BaLaCuTe3 (Pnma) by DFT (r2SCAN) -> least Grüneisen parameter of a zone-centre line above 50 cm⁻¹ 0.54, highest zone-centre line's Grüneisen parameter 0.64, highest zone-centre line's slope with pressure 2.99 cm⁻¹ per GPa, highest vibration at Γ, without the longitudinal shift 160 cm⁻¹, slope with pressure of the highest Raman-active line 2.99 cm⁻¹ per GPa, bulk modulus under hydrostatic pressure 34 GPa
MnFe5Co6 (Immm) by DFT (PBEsol) -> mean spin polarisation of a current that phonons alone scatter 91 %, largest spin polarisation along any direction of a current that phonons alone scatter 92 %, size of the mean spin polarisation of a current that phonons alone scatter 91 %, phonon-limited resistivity at 300 K along the best direction 3.39 μΩ cm
Cu2CdSiSeS3 (Cm) by DFT (r2SCAN) -> density 4.63 g/cm³, energy above competing phases 14 meV/atom, cohesive energy 3.71 eV/atom
ZnCo2O4 (Fd-3m), temperature: 300 by DFT (PBEsol) -> lattice thermal conductivity along c at 300 K by the Boltzmann equation in PBEsol 49.94 W/(m K)
ZrPtGe (Pnma) by HSEsol -> calculated band gap 0.00 eV
Ni2Bi3(0001) (R-3c), without spin polarization by r2SCAN+rVV10 -> surface energy 0.41 J/m2
Mg8V5O16 (P1) by r2SCAN+U with independent particles and r2SCAN+U's gap, at long wavelengths -> long-wave birefringence by independent particles 0.452, long-wave refractive index by independent particles 2.21
CdCN2 (R-3m) by optB86b-vdW -> net magnetic moment 0.00 μB/atom
Bi3VO7 (P-1) by a fit to the RPA's screening (on r2SCAN's bands) -> inverse range of the screening 1.31 Å⁻¹
Sc2GeTe (R-3m), (10-17) surface by DFT (r2SCAN) -> surface energy 0.79 J/m2
ZrZn (Pm-3m) by DFT (r2SCAN) -> bulk modulus 115 GPa
ScPd3Sn (Pnma) by DFT (r2SCAN) -> volume 16.9 Å³/atom
MgBe2Te3 (Cc) by hybrid DFT (HSE06) -> calculated least direct gap 3.09 eV, density 4.58 g/cm³, energy above competing phases 47 meV/atom
ScTe5 (Cmcm) by r2SCAN+rVV10 -> shear modulus 12 GPa, Young's modulus 31 GPa
MgNi4O8 (R-3m), temperature: 300, mass of: Mg, mass: 175.0 by Boltzmann equation in the hybrid HSE06, with Mg's mass set to 175 (remark: without scattering by spins, k-mesh untested) -> lattice thermal conductivity along b at 300 K by the Boltzmann equation in HSE06, with one element's mass changed 24.43 W/(m K), lattice thermal conductivity along c at 300 K by the Boltzmann equation in HSE06, with one element's mass changed 7.23 W/(m K)
RbPbIO6 (P6322) by r2SCANh -> net magnetic moment 0.00 μB/atom
LiCu2Se2 (P-4m2) by DFT (r2SCAN) -> shear modulus 11 GPa, Young's modulus 31 GPa
Cd(C6H6PO2)Cl·H2O (C2/c) by r2SCAN+rVV10 -> formation energy -0.60 eV/atom
sulvanite Cu3VS4 (P-43m) by DFT (r2SCAN) -> formation energy -0.72 eV/atom
PbSe3 (P21/m) by AMSET (on r2SCAN's bands) -> mobility of electrons in the photodiode 162.2 cm²/(V s), mobility of holes in the photodiode 201.0 cm²/(V s)
Ta3Re (Fm-3m) by DFT (r2SCAN) -> formation energy -0.25 eV/atom
CsReO4 (I41/a) by DFT (r2SCAN) -> volume 21.4 Å³/atom
GeTeS (P21/c) by hybrid DFT (HSE06) -> calculated band gap 1.98 eV
Th5SiS4 (Immm) by DFT (r2SCAN) -> volume 24.3 Å³/atom